r²SCAN predicts that Mg3PtGa3 [C2/m] has an interband ε2 (3 eV) of 15 and an interband ε2 (5 eV) of 4.7.
r²SCAN gives Ti6MnRu5 [Immm, orthorhombic] an interband ε2 (0.5 eV) of 17, an interband ε2 (0.75 eV) of 11, an interband ε2 (1 eV) of 6.1, an interband ε2 (1.25 eV) of 11, an interband ε2 (1.5 eV) of 22 and an interband ε2 (2 eV) of 39.
r²SCAN gives Y4PtAsSe2 [P2/m] an interband ε2 (0.5 eV) of 45, an interband ε2 (0.75 eV) of 24, an interband ε2 (1 eV) of 8.9, an interband ε2 (1.25 eV) of 5.2, an interband ε2 (1.5 eV) of 4.6 and an interband ε2 (2 eV) of 2.9.
r²SCAN predicts that MoAl5 [P6322, hexagonal] has an interband ε2 (0.5 eV) of 13, an interband ε2 (0.75 eV) of 13, an interband ε2 (1 eV) of 17, an interband ε2 (1.25 eV) of 18, an interband ε2 (1.5 eV) of 24 and an interband ε2 (2 eV) of 34.
r2SCAN+rVV10 predicts that Y3ZrSb5 [P63/mcm, hexagonal] has an interband ε2 (3 eV) of 17 and an interband ε2 (5 eV) of 9.6.
r²SCAN gives Ti2GaC MAX phase [P63/mmc] an interband ε2 (0.5 eV) of 26, an interband ε2 (0.75 eV) of 28, an interband ε2 (1 eV) of 21, an interband ε2 (1.25 eV) of 18, an interband ε2 (1.5 eV) of 20 and an interband ε2 (2 eV) of 20.
r²SCAN predicts that ThNiCd [Cmcm, orthorhombic] has an interband ε2 (0.5 eV) of 52, an interband ε2 (0.75 eV) of 44, an interband ε2 (1 eV) of 44, an interband ε2 (1.25 eV) of 35, an interband ε2 (1.5 eV) of 31 and an interband ε2 (2 eV) of 24.
r²SCAN predicts that Dy2Rh3Si5 [C2/c, monoclinic] has an interband ε2 (0.5 eV) of 57, an interband ε2 (0.75 eV) of 36, an interband ε2 (1 eV) of 28, an interband ε2 (1.25 eV) of 26, an interband ε2 (1.5 eV) of 19 and an interband ε2 (2 eV) of 15.
r²SCAN predicts that Y4AuSe3 [Cmmm, orthorhombic] has an interband ε2 (3 eV) of 4.9 and an interband ε2 (5 eV) of 6.7.
r²SCAN predicts that CaAu4InGa2 [R-3m] has an interband ε2 (0.5 eV) of 72, an interband ε2 (0.75 eV) of 50, an interband ε2 (1 eV) of 53, an interband ε2 (1.25 eV) of 37, an interband ε2 (1.5 eV) of 32 and an interband ε2 (2 eV) of 20.
r²SCAN predicts that Pd9CuSn2 [P4/mmm, tetragonal] has an interband ε2 (3 eV) of 11 and an interband ε2 (5 eV) of 6.4.
r²SCAN predicts that CaRh2Zn4 [P42/mnm, tetragonal] has an interband ε2 (0.5 eV) of 50, an interband ε2 (0.75 eV) of 38, an interband ε2 (1 eV) of 32, an interband ε2 (1.25 eV) of 26, an interband ε2 (1.5 eV) of 23 and an interband ε2 (2 eV) of 15.
r²SCAN gives Cu3ZnGa [Cmcm] an interband ε2 (3 eV) of 12 and an interband ε2 (5 eV) of 6.3.
r²SCAN gives Zr3PtAl3Ge2 [P-62m, hexagonal] an interband ε2 (0.5 eV) of 46, an interband ε2 (0.75 eV) of 26, an interband ε2 (1 eV) of 30, an interband ε2 (1.25 eV) of 26, an interband ε2 (1.5 eV) of 23 and an interband ε2 (2 eV) of 26.
r²SCAN predicts that Ca2InSi [Amm2, orthorhombic] has an interband ε2 (0.5 eV) of 1.8, an interband ε2 (0.75 eV) of 3.5, an interband ε2 (1 eV) of 8.8, an interband ε2 (1.25 eV) of 7.8, an interband ε2 (1.5 eV) of 12 and an interband ε2 (2 eV) of 20.
r²SCAN gives CaIr3Ga2 [P6/mmm, hexagonal] an interband ε2 (3 eV) of 7.3 and an interband ε2 (5 eV) of 4.8.
r²SCAN predicts that Hf3Ru2Ag [P4/mmm, tetragonal] has an interband ε2 (3 eV) of 12 and an interband ε2 (5 eV) of 12.
r²SCAN gives Ba2Au4ZnSi3 [P-4m2, tetragonal] an interband ε2 (3 eV) of 9.9 and an interband ε2 (5 eV) of 5.9.
r²SCAN predicts that CuZnGa [F-43m] has an interband ε2 (3 eV) of 13 and an interband ε2 (5 eV) of 3.5.
r²SCAN gives GeIrO4 [Cmmm, orthorhombic] an interband ε2 (0.5 eV) of 25, an interband ε2 (0.75 eV) of 14, an interband ε2 (1 eV) of 3.6, an interband ε2 (1.25 eV) of 2.7, an interband ε2 (1.5 eV) of 1.3 and an interband ε2 (2 eV) of 0.31.
r²SCAN predicts that La2Pt4Ge3Si [P-4m2, tetragonal] has an interband ε2 (3 eV) of 8.8 and an interband ε2 (5 eV) of 8.7.
r²SCAN gives Sc4Ni3C5 [C2/m] an interband ε2 (3 eV) of 10 and an interband ε2 (5 eV) of 7.0.
r²SCAN gives Y6PdZn5 [Immm, orthorhombic] an interband ε2 (3 eV) of 11 and an interband ε2 (5 eV) of 5.9.
r²SCAN predicts that RhPtGa4 [I41/amd, tetragonal] has an interband ε2 (0.5 eV) of 66, an interband ε2 (0.75 eV) of 32, an interband ε2 (1 eV) of 26, an interband ε2 (1.25 eV) of 19, an interband ε2 (1.5 eV) of 10 and an interband ε2 (2 eV) of 4.4.